DFT results

Formula	Space group	Theory	Volume per atom [Å³ per atom]
LuPd3Au intermetallic	Cm	PET-OMat-S (machine-learned potential)	17
Mg2SeTe	I-42d	DFT-r2SCAN	30